DFT results

* MgZnSi2O6 (space group Cm): GGA-PBEsol (remark: doubtful: the cell and its end members may not have kept one structure) energy relative to the composition-weighted average of MgSiO$_{3}$ and ZnSiO$_{3}$ in their C2/m forms 3.040 meV per atom